Computed values

Formula  Symmetry  Method  Energy of formation [eV/atom]
antimony(III) oxide fluoride (SbOF)  P2_12_12_1  r²SCAN+D4  -1.9